compound; symmetry; system; functional; remark; result
In5BAs6; Pm; +1% biaxial strain in the (001) plane; WC; -; calculated energy gap 0.0 eV
Ta2GaC; #194; at 15 GPa; r2SCAN; -; mean density of states in a window of roughly ±0.2 eV centred on EF 0.320 states/eV per atom
RuPd3; Pm-3m; -; PBEsol; -; calculated energy gap 0.0 eV
YIrFeB2; I-4m2; -; r²SCAN+rVV10; -; formation energy per atom -0.5 eV atom⁻¹
Mg3Zn3S4Se2; #156; -; r²SCAN0; -; calculated energy gap 4.2 eV
VNbFe4; #216; on the lattice of VReFe4; r2SCAN; doubtful: the cells may be in different spin or electronic states, so their differences needn't come from the stated change; total magnetic moment per atom 1.5 Bohr magnetons per atom
SrCdTi2N4; P4mm; -; PBEsol; -; V/N 14 Å³/atom
KCaNb2O6; Cmmm; -; TPSS; -; calculated energy gap 0.0 eV